First-principles data

formula, symmetry, case, method, result
BrCl2Rb, No. 166, "biaxial ε_∥ = -2%, (0001) plane", rSCAN, electron effective mass 1.10 electron masses
CuNi2AuIn2, Cmmm, -, r²SCAN, density 9.775 g/cm³; mean distance to the nearest neighbour 2.555 Å; lattice constant a 5.749 Å; lattice constant b 8.362 Å; lattice constant c 4.294 Å; mean distance from the Cu site to its 10 nearest neighbours 2.730 Å